At the HSE06 level, a Si dangling bond (backed by two C and one O) near the interface of SiO2 on 3C-SiC(001) (0.7 Å into the 3C-SiC from interface 1) (remark: one site in one model; this method failed its lab check) shows an effective correlation energy U (charge 0) of 1.44 eV.